DFT results

At the HISS level, Sn on Ga's site with added H near the interface of amorphous HfO2 on amorphous InGa3Zn2O8 (1.4 Å into the amorphous InGa3Zn2O8 from interface 1) (remark: one site in one model; a metastable level in HSE06; the glass itself may hold the carrier; the passivant doesn't stay bonded at the defect; the same calculation in HSE06 missed its lab check) shows a (+1/0) charge transition level above the a-InGa$_3$Zn$_2$O$_8$ VBM of 3.59 eV.
According to HSE, interstitial O near the interface of amorphous Al2O3 on amorphous InGa3Zn2O8 (2.9 Å into the amorphous Al2O3 from interface 2, bonded to 4 Al at charge +2, bonded to 3 Al at charge -2) (remark: one site in one model; the glass itself may hold the carrier; the defect moves or rebonds away from this site; this method missed its lab check) has a (+2/0) charge transition level above the a-InGa$_3$Zn$_2$O$_8$ VBM of 0.84 eV, an E$_C$ − E$_t$ (+2/0, a-InGa$_3$Zn$_2$O$_8$) of 2.02 eV, a (+2/0) charge transition level above the a-Al$_2$O$_3$ VBM of 0.51 eV and an E$_C$ − E$_t$ (+2/0, a-Al$_2$O$_3$) of 4.92 eV.